Simulation summary

| compound | space group | theory | permittivity at 633 nm (ε1) | permittivity at 633 nm (ε2) |
|---|---|---|---|---|
| CePt4In | F-43m, cubic | DFT-r2SCAN | 8.5 | 25 |
| Y2Pd5Pt | Pbam | DFT-r2SCAN | 18 | 14 |
| AgTeSe2 | I4mm, tetragonal | DFT-r2SCAN | -0.84 | 30 |
| LaPtSb | P63/mmc, hexagonal | r2SCAN+rVV10 | 3.2 | 17 |